Relaxed structures from a DFT study of Ta on Si's site at the perfect 60° dislocation in Si (Fd-3m)

They can include metastable forms and reference structures, such as a clean host or a free molecule. Learned potentials proposed many of the starting structures, and made any amorphous part.

The defect in the dipole's cell (Si575Ta, net moment 1 μB), relaxed in r2SCAN:
576
Lattice="18.2425 -18.9558 -1.0481 21.6862 18.9558 0.6063 0 0 15.3992" pbc="T T T"
Si 23.813 -0.399 -0.189
Si 25.949 0.455 -0.204
Si 17.62 -2.762 -0.06
Si 19.825 -16.2 0.01
Si 22.11 -15.402 0.022
Si 15.472 -3.599 0.008
Si 22.079 -3.563 -0.028
Si 24.278 -2.739 -0.006
Si 15.483 -15.432 0.065
Si 15.636 -13.082 0.134
Si 22.274 -13.034 0.071
Si 17.841 -12.251 0.088
Si 24.548 -12.271 0.112
Si 17.887 -9.892 0.106
Si 24.593 -9.877 0.109
Si 20.098 -9.088 0.082
Si 13.498 -6.834 0.144
Si 20.043 -6.725 0.051
Si 26.842 -6.65 0.122
Si 15.639 -5.951 0.087
Si 22.253 -5.927 0.051
Si 29.121 -3.323 0.119
Si 11.297 -3.181 0.141
Si 13.539 -9.152 0.174
Si 26.85 -9.076 0.168
Si 29.102 -5.774 0.187
Si 11.34 -9.882 0.341
Si 31.564 -2.635 0.346
Si 10.892 -0.933 0.33
Si 32.237 -0.321 0.444
Si 9.128 -6.143 0.481
Si 38.806 -0.424 0.515
Si 34.512 0.399 0.516
Si 6.913 -6.784 0.602
Si 9.143 -3.858 0.586
Si 34.95 2.734 0.727
Si 4.994 -2.747 0.755
Si 30.794 3.843 0.893
Si 33.024 6.769 0.878
Si 5.437 -0.411 0.968
Si 7.711 0.309 1.038
Si 1.153 0.412 0.975
Si 30.809 6.129 0.999
Si 29.048 0.909 1.136
Si 8.401 2.618 1.133
Si 28.597 9.866 1.139
Si 28.639 3.158 1.33
Si 10.841 3.288 1.343
Si 10.842 5.74 1.298
Si 26.438 6.816 1.333
Si 13.095 9.042 1.328
Si 26.398 9.135 1.306
Si 24.304 13.068 1.349
Si 17.675 5.911 1.434
Si 24.294 5.94 1.393
Si 13.098 6.622 1.367
Si 19.886 6.71 1.43
Si 19.837 9.073 1.402
Si 15.347 9.858 1.379
Si 22.047 9.88 1.375
Si 22.098 12.239 1.395
Si 15.397 12.254 1.376
Si 17.673 13.018 1.418
Si 24.462 15.419 1.418
Si 15.62 2.723 1.495
Si 22.305 2.749 1.539
Si 17.826 3.546 1.514
Si 24.454 3.588 1.471
Si 17.864 15.385 1.48
Si 20.14 16.188 1.483
Si 13.972 -0.458 1.674
Si 20.534 -0.413 1.725
Si 27.183 -0.295 1.736
Si 16.109 0.387 1.662
Si 22.711 0.407 1.73
Si 18.759 -15.399 1.945
Si 18.745 -3.57 1.883
Si 25.539 -3.499 1.934
Si 14.37 -2.809 1.925
Si 20.926 -2.761 1.874
Si 16.522 -16.237 1.969
Si 18.929 -13.039 2.002
Si 21.168 -12.239 1.997
Si 21.219 -9.871 2.006
Si 16.793 -9.1 2.037
Si 23.457 -9.081 2.023
Si 16.735 -6.746 2.012
Si 23.418 -6.701 1.986
Si 18.918 -5.93 1.968
Si 25.653 -5.884 2.023
Si 12.36 -3.91 2.045
Si 27.786 -2.611 1.981
Si 14.574 -12.264 2.067
Si 14.61 -9.927 2.095
Si 27.975 -9.921 2.113
Si 30.231 -6.622 2.144
Si 12.434 -6.191 2.122
Si 32.522 -5.881 2.248
Si 10.236 -9.164 2.304
Si 32.646 -3.494 2.289
Si 31.169 0.709 2.264
Si 10.229 -6.864 2.366
Si 34.997 -2.762 2.351
Si 35.505 -0.43 2.438
Si 8.127 -2.952 2.546
Si 37.775 0.381 2.456
Si 5.866 -5.964 2.551
Si 5.942 -3.638 2.647
Si 33.954 3.613 2.669
Si 10.846 -0.9 2.775
Si 31.75 2.935 2.759
Si 34.054 5.943 2.774
Si 2.196 -0.398 2.9
Si 4.483 0.405 2.937
Si 8.569 -0.671 2.958
Si 4.955 2.742 2.995
Si 29.716 6.828 2.975
Si 29.697 9.13 3.035
Si 7.301 3.465 3.06
Si 7.42 5.856 3.094
Si 27.551 6.046 3.238
Si 9.709 6.598 3.199
Si 11.965 9.899 3.226
Si 25.31 9.935 3.224
Si 12.148 2.623 3.323
Si 14.288 5.871 3.312
Si 16.521 6.69 3.347
Si 23.186 6.734 3.313
Si 16.484 9.07 3.313
Si 23.136 9.086 3.292
Si 18.723 9.858 3.328
Si 18.777 12.226 3.34
Si 25.347 12.261 3.258
Si 21.018 13.028 3.333
Si 25.557 2.798 3.408
Si 14.396 3.489 3.386
Si 21.169 3.56 3.442
Si 27.646 3.72 3.363
Si 21.005 5.918 3.36
Si 21.204 15.388 3.396
Si 23.444 16.22 3.374
Si 12.688 0.304 3.503
Si 18.987 2.748 3.459
Si 17.216 -0.425 3.627
Si 19.377 0.401 3.618
Si 23.924 -0.39 3.676
Si 26.093 0.486 3.669
Si 22.107 -3.554 3.813
Si 17.622 -2.768 3.793
Si 24.326 -2.737 3.834
Si 19.823 -16.197 3.859
Si 15.466 -15.432 3.901
Si 22.106 -15.395 3.871
Si 22.272 -13.029 3.92
Si 17.84 -12.252 3.935
Si 20.1 -9.086 3.93
Si 20.049 -6.721 3.897
Si 15.637 -5.958 3.942
Si 22.262 -5.922 3.897
Si 15.479 -3.604 3.851
Si 11.22 -3 3.855
Si 15.629 -13.078 3.972
Si 24.546 -12.266 3.959
Si 17.888 -9.892 3.954
Si 24.593 -9.873 3.957
Si 26.849 -9.074 4.018
Si 13.51 -6.875 4.049
Si 26.839 -6.648 3.973
Si 29.091 -5.763 4.04
Si 29.082 -3.312 3.986
Si 13.542 -9.185 4.053
Si 11.336 -9.906 4.197
Si 31.51 -2.641 4.196
Si 32.06 -0.303 4.207
Si 9.137 -6.097 4.318
Si 34.405 0.408 4.325
Si 6.924 -6.757 4.444
Si 9.136 -3.799 4.411
Si 38.81 -0.43 4.367
Si 5.023 -2.748 4.621
Si 34.923 2.734 4.56
Si 33.014 6.742 4.736
Si 1.137 0.418 4.817
Si 30.801 3.783 4.768
Si 5.542 -0.423 4.858
Si 30.8 6.082 4.861
Si 7.884 0.289 4.975
Si 8.435 2.625 4.994
Si 28.6 9.891 4.983
Si 26.425 6.857 5.128
Si 26.395 9.168 5.125
Si 10.857 3.298 5.201
Si 10.848 5.748 5.152
Si 24.292 5.953 5.231
Si 13.098 6.636 5.214
Si 13.089 9.062 5.172
Si 15.345 9.861 5.229
Si 22.05 9.878 5.226
Si 22.102 12.237 5.247
Si 15.392 12.254 5.23
Si 24.312 13.062 5.209
Si 15.611 2.72 5.342
Si 28.716 2.984 5.32
Si 24.438 3.602 5.31
Si 17.673 5.907 5.285
Si 19.886 6.706 5.283
Si 19.838 9.07 5.253
Si 17.668 13.016 5.266
Si 17.839 15.382 5.317
Si 24.484 15.416 5.281
Si 20.123 16.184 5.325
Si 22.295 2.756 5.378
Si 17.824 3.54 5.364
Si 13.84 -0.504 5.497
Si 20.54 -0.413 5.55
Si 16.007 0.374 5.496
Si 22.702 0.413 5.538
Si 18.748 -3.574 5.727
Si 20.926 -2.761 5.707
Si 27.243 -0.312 5.672
Si 16.507 -16.233 5.811
Si 18.75 -15.403 5.794
Si 21.165 -12.241 5.848
Si 23.415 -6.705 5.838
Si 18.925 -5.932 5.817
Si 12.289 -3.74 5.809
Si 25.535 -3.506 5.8
Si 14.374 -2.812 5.764
Si 18.924 -13.042 5.852
Si 14.592 -12.277 5.922
Si 21.216 -9.873 5.857
Si 16.798 -9.097 5.887
Si 23.455 -9.085 5.874
Si 16.743 -6.743 5.862
Si 12.386 -6.065 5.938
Si 25.65 -5.89 5.879
Si 27.784 -2.632 5.873
Si 14.627 -9.952 5.955
Si 27.975 -9.915 5.964
Si 30.226 -6.606 6.001
Si 10.239 -9.145 6.145
Si 32.518 -5.869 6.098
Si 32.639 -3.478 6.137
Si 10.221 -6.843 6.205
Si 34.991 -2.756 6.194
Si 35.464 -0.418 6.249
Si 31.369 0.652 6.224
Si 37.753 0.385 6.286
Si 5.884 -5.959 6.407
Si 8.189 -2.951 6.42
Si 29.091 0.884 6.403
Si 5.986 -3.629 6.512
Si 33.999 3.622 6.533
Si 31.812 2.936 6.633
Si 34.072 5.948 6.629
Si 2.176 -0.394 6.726
Si 4.444 0.417 6.745
Si 4.955 2.748 6.835
Si 29.707 6.85 6.813
Si 8.772 -0.728 6.915
Si 7.301 3.48 6.9
Si 7.42 5.867 6.939
Si 29.701 9.15 6.875
Si 9.709 6.606 7.047
Si 27.572 3.895 7.128
Si 27.502 6.176 7.056
Si 23.142 9.086 7.144
Si 11.964 9.909 7.077
Si 25.327 9.91 7.085
Si 25.365 12.247 7.114
Si 12.151 2.592 7.181
Si 25.543 2.824 7.235
Si 14.393 3.479 7.236
Si 14.285 5.863 7.157
Si 21.013 5.916 7.212
Si 16.517 6.685 7.196
Si 23.197 6.733 7.165
Si 16.482 9.066 7.16
Si 18.72 9.855 7.175
Si 18.774 12.223 7.186
Si 21.013 13.025 7.18
Si 21.195 15.384 7.233
Si 23.429 16.224 7.211
Si 18.992 2.747 7.308
Si 21.176 3.556 7.295
Si 17.216 -0.421 7.443
Si 12.752 0.278 7.425
Si 19.39 0.4 7.448
Si 23.803 -0.394 7.504
Si 25.926 0.487 7.465
Si 17.621 -2.763 7.635
Si 19.826 -16.2 7.706
Si 22.11 -15.402 7.72
Si 20.043 -6.725 7.749
Si 22.252 -5.926 7.746
Si 15.473 -3.599 7.705
Si 22.074 -3.562 7.653
Si 24.269 -2.736 7.663
Si 15.482 -15.433 7.765
Si 15.635 -13.082 7.833
Si 22.274 -13.034 7.77
Si 17.841 -12.251 7.787
Si 24.548 -12.27 7.811
Si 17.887 -9.892 7.805
Si 24.594 -9.875 7.809
Si 20.098 -9.088 7.781
Si 13.498 -6.834 7.844
Si 26.842 -6.647 7.827
Si 15.639 -5.951 7.786
Si 11.298 -3.181 7.842
Si 13.539 -9.152 7.873
Si 26.85 -9.074 7.871
Si 29.096 -5.758 7.913
Si 29.098 -3.3 7.889
Si 11.34 -9.881 8.041
Si 10.893 -0.933 8.031
Si 31.552 -2.632 8.077
Si 32.232 -0.32 8.148
Si 9.128 -6.143 8.181
Si 38.806 -0.425 8.206
Si 34.509 0.399 8.218
Si 6.914 -6.784 8.303
Si 9.144 -3.857 8.287
Si 34.949 2.734 8.427
Si 4.994 -2.747 8.454
Si 30.792 3.846 8.591
Si 33.024 6.77 8.577
Si 5.438 -0.412 8.667
Si 7.712 0.309 8.737
Si 1.154 0.412 8.669
Si 30.809 6.13 8.698
Si 29.038 0.914 8.849
Si 8.401 2.618 8.832
Si 28.597 9.866 8.839
Si 28.638 3.164 9.032
Si 10.842 3.288 9.041
Si 10.842 5.741 8.996
Si 26.437 6.818 9.034
Si 13.093 9.048 9.011
Si 26.398 9.136 9.006
Si 24.305 13.067 9.047
Si 17.676 5.911 9.132
Si 24.292 5.944 9.092
Si 13.097 6.625 9.057
Si 19.887 6.709 9.129
Si 19.837 9.072 9.1
Si 15.346 9.86 9.075
Si 22.048 9.878 9.074
Si 22.099 12.237 9.094
Si 15.393 12.256 9.077
Si 17.67 13.018 9.112
Si 24.463 15.418 9.116
Si 15.621 2.722 9.194
Si 22.302 2.753 9.237
Si 17.828 3.546 9.212
Si 24.449 3.594 9.167
Si 17.857 15.385 9.152
Si 20.136 16.187 9.169
Si 13.974 -0.459 9.373
Si 20.529 -0.412 9.421
Si 27.118 -0.227 9.402
Si 16.112 0.386 9.361
Si 22.702 0.411 9.425
Si 18.761 -15.399 9.643
Si 18.745 -3.57 9.578
Si 25.466 -3.5 9.616
Si 14.373 -2.809 9.625
Si 20.925 -2.76 9.563
Si 16.527 -16.236 9.666
Si 18.929 -13.039 9.7
Si 21.167 -12.24 9.696
Si 21.216 -9.872 9.705
Si 16.793 -9.099 9.736
Si 23.453 -9.083 9.723
Si 16.735 -6.746 9.711
Si 23.411 -6.703 9.685
Si 18.918 -5.93 9.667
Si 25.643 -5.884 9.72
Si 12.363 -3.909 9.746
Si 27.639 -2.519 9.664
Si 14.575 -12.263 9.766
Si 14.61 -9.926 9.794
Si 27.977 -9.925 9.812
Si 30.241 -6.649 9.848
Si 12.434 -6.191 9.822
Si 10.236 -9.164 10.004
Si 32.528 -5.881 9.953
Si 32.695 -3.493 9.992
Si 35.031 -2.766 10.037
Si 31.172 0.711 9.97
Si 10.229 -6.864 10.066
Si 35.522 -0.429 10.132
Si 8.126 -2.952 10.246
Si 37.786 0.381 10.15
Si 5.866 -5.964 10.251
Si 5.94 -3.637 10.347
Si 33.955 3.614 10.369
Si 10.847 -0.9 10.475
Si 31.748 2.939 10.458
Si 34.054 5.944 10.473
Si 2.194 -0.398 10.596
Si 4.481 0.404 10.635
Si 8.569 -0.67 10.658
Si 4.954 2.741 10.693
Si 29.715 6.828 10.674
Si 29.697 9.131 10.735
Si 7.3 3.463 10.759
Si 7.42 5.854 10.793
Si 27.549 6.049 10.939
Si 9.709 6.596 10.898
Si 11.975 9.88 10.918
Si 25.309 9.935 10.925
Si 12.149 2.623 11.022
Si 14.288 5.872 11.006
Si 16.521 6.689 11.044
Si 23.187 6.731 11.016
Si 16.484 9.069 11.009
Si 23.136 9.085 10.993
Si 18.723 9.858 11.025
Si 18.778 12.226 11.035
Si 25.346 12.261 10.958
Si 21.018 13.028 11.03
Si 25.547 2.813 11.11
Si 14.396 3.49 11.083
Si 21.17 3.56 11.144
Si 27.642 3.723 11.064
Si 21.004 5.918 11.061
Si 21.199 15.388 11.087
Si 23.441 16.219 11.069
Si 12.689 0.304 11.202
Si 18.989 2.748 11.159
Si 17.217 -0.425 11.329
Si 19.379 0.401 11.32
Si 23.906 -0.383 11.375
Si 26.067 0.507 11.369
Si 22.085 -3.554 11.513
Si 17.628 -2.768 11.494
Si 24.291 -2.733 11.531
Si 19.823 -16.198 11.559
Si 15.48 -15.423 11.6
Si 22.104 -15.398 11.57
Si 22.268 -13.034 11.619
Si 17.843 -12.249 11.635
Si 20.1 -9.085 11.629
Si 20.046 -6.721 11.596
Si 15.638 -5.958 11.641
Si 22.257 -5.921 11.597
Si 15.483 -3.603 11.551
Ta 29.147 -3.292 11.615
Si 11.221 -3 11.555
Si 15.635 -13.072 11.671
Si 24.541 -12.275 11.658
Si 17.888 -9.89 11.654
Si 24.583 -9.886 11.656
Si 26.836 -9.095 11.717
Si 13.511 -6.875 11.749
Si 26.809 -6.677 11.67
Si 13.542 -9.185 11.753
Si 29.077 -5.856 11.76
Si 11.336 -9.906 11.896
Si 31.657 -2.577 11.929
Si 32.137 -0.256 11.907
Si 9.137 -6.097 12.018
Si 34.454 0.435 12.025
Si 6.923 -6.757 12.144
Si 9.136 -3.799 12.11
Si 38.814 -0.431 12.065
Si 5.019 -2.748 12.32
Si 34.941 2.753 12.26
Si 33.013 6.741 12.436
Si 1.14 0.417 12.516
Si 30.799 3.783 12.468
Si 5.538 -0.423 12.558
Si 30.799 6.082 12.561
Si 7.881 0.288 12.675
Si 8.434 2.624 12.693
Si 28.6 9.891 12.683
Si 26.424 6.857 12.829
Si 26.394 9.168 12.826
Si 10.857 3.295 12.9
Si 10.848 5.745 12.851
Si 24.293 5.95 12.937
Si 13.1 6.628 12.912
Si 13.095 9.049 12.87
Si 15.349 9.855 12.928
Si 22.048 9.879 12.927
Si 15.401 12.247 12.929
Si 22.1 12.239 12.947
Si 24.31 13.063 12.909
Si 15.61 2.722 13.042
Si 28.713 2.977 13.016
Si 24.439 3.596 13.025
Si 17.673 5.907 12.984
Si 19.885 6.707 12.983
Si 19.837 9.071 12.952
Si 17.674 13.013 12.965
Si 17.855 15.378 13.015
Si 24.478 15.418 12.98
Si 20.132 16.184 13.023
Si 22.294 2.757 13.082
Si 17.824 3.54 13.064
Si 13.841 -0.504 13.197
Si 16.007 0.375 13.197
Si 22.702 0.414 13.246
Si 20.541 -0.413 13.256
Si 18.75 -3.573 13.433
Si 20.928 -2.76 13.42
Si 27.227 -0.302 13.357
Si 16.512 -16.231 13.512
Si 18.753 -15.403 13.494
Si 21.164 -12.243 13.548
Si 23.407 -6.71 13.537
Si 18.926 -5.931 13.518
Si 12.291 -3.741 13.509
Si 25.474 -3.516 13.502
Si 14.376 -2.812 13.463
Si 18.924 -13.043 13.552
Si 14.594 -12.276 13.622
Si 21.213 -9.876 13.557
Si 16.799 -9.097 13.587
Si 23.451 -9.09 13.574
Si 16.743 -6.743 13.562
Si 12.386 -6.065 13.638
Si 25.64 -5.897 13.578
Si 27.698 -2.639 13.568
Si 14.628 -9.951 13.655
Si 27.977 -9.921 13.663
Si 30.247 -6.657 13.706
Si 10.239 -9.146 13.844
Si 32.53 -5.873 13.794
Si 32.717 -3.48 13.85
Si 10.221 -6.844 13.905
Si 35.039 -2.759 13.909
Si 31.38 0.656 13.921
Si 35.483 -0.416 13.953
Si 37.765 0.386 13.989
Si 5.883 -5.959 14.106
Si 8.187 -2.951 14.119
Si 29.095 0.871 14.086
Si 5.984 -3.629 14.211
Si 34.001 3.624 14.233
Si 31.812 2.939 14.333
Si 34.073 5.95 14.33
Si 2.174 -0.394 14.428
Si 4.442 0.416 14.446
Si 4.953 2.747 14.535
Si 29.707 6.848 14.513
Si 8.77 -0.727 14.615
Si 7.3 3.478 14.6
Si 7.418 5.864 14.639
Si 29.7 9.148 14.575
Si 9.709 6.602 14.747
Si 27.572 3.888 14.827
Si 27.502 6.171 14.754
Si 23.141 9.087 14.845
Si 11.978 9.877 14.786
Si 25.326 9.911 14.785
Si 25.363 12.248 14.814
Si 12.15 2.592 14.881
Si 25.552 2.803 14.948
Si 14.392 3.48 14.937
Si 14.284 5.864 14.86
Si 21.013 5.916 14.913
Si 16.517 6.685 14.896
Si 23.196 6.734 14.868
Si 16.482 9.064 14.862
Si 18.719 9.856 14.877
Si 18.775 12.223 14.889
Si 21.013 13.026 14.881
Si 21.191 15.386 14.939
Si 23.426 16.224 14.914
Si 18.992 2.748 15.01
Si 21.176 3.556 14.998
Si 17.216 -0.42 15.145
Si 12.751 0.278 15.125
Si 19.391 0.4 15.152
